First-principles data

At the r2SCAN+rVV10 level, a shorted FeCAP made of (111)-oriented Pca21 ZrO₂ and Co(0001) electrodes (6 cation layers thick, hcp Co strained to match the film, abrupt interfaces, single domain, polarization relative to cubic fluorite) (remark: not checked against measurements) shows an average out-of-plane polar cation–anion displacement in the bulk of 0.17 Å.
At the r2SCAN+rVV10 level, a shorted capacitor of wurtzite Al0.67Sc0.33N (0001) between Mo(110) electrodes (8 cation planes thick, ordered alloy with zigzag chains of the rarer cation, bcc Mo strained to fit the film, abrupt single-domain model, with Pt in place of the metal of the electrode's first plane at its top interface, polarized toward the top interface) (remark: not checked against measurements) shows an average out-of-plane polar cation–anion displacement in the bulk of 0.50 Å.
At the r2SCAN+rVV10 level, a shorted FeCAP made of (001)-oriented Pca21 Hf₀.₅Zr₀.₅O₂ and V(111) electrodes (monodomain ferroelectric 8 cation layers thick, bcc V strained to be commensurate with it, ordered cation sublattice, sharp interfaces, zero of polarization at cubic fluorite) (remark: not checked against measurements) shows an average out-of-plane polar cation–anion displacement in the bulk of 0.29 Å.
At the r2SCAN+rVV10 level, a shorted capacitor of polar (Pca21) Hf0.5Zr0.5O2 (001) on Ti-ended TiN(111) and under Au(111) (8 cation planes thick, ordered alloy, rock-salt TiN and fcc Au strained to fit the film, abrupt single-domain model, polarization counted from cubic fluorite, polarized toward the top interface) (remark: not checked against measurements) shows an average out-of-plane polar cation–anion displacement in the bulk of 0.29 Å.
According to r2SCAN+rVV10, a zero-bias junction of w-ZnO(0001) with V-terminated VN(111) on both sides (single-domain film of 8 cation layers, rocksalt VN strained to the film lattice) (remark: not checked against measurements) has an average out-of-plane polar cation–anion displacement in the bulk of 0.63 Å.
At the r2SCAN+rVV10 level, a zero-bias junction of w-Al₀.₈₆B₀.₁₄N(0001) with Nb-terminated NbN(111) on both sides (8 cation layers thick, ordered alloy with zigzag minority-cation chains, rock-salt NbN strained to match the film, single domain) (remark: not checked against measurements) shows an average out-of-plane polar cation–anion displacement in the bulk of 0.56 Å.
According to r2SCAN+rVV10, a zero-bias junction of w-Zn₀.₆₇Mg₀.₃₃O(0001) with C-terminated TiC(111) on both sides (8 cation layers thick, ordered alloy with zigzag minority-cation chains, rock-salt TiC strained to match the film, single domain) (remark: not checked against measurements) has an average out-of-plane polar cation–anion displacement in the bulk of 0.61 Å.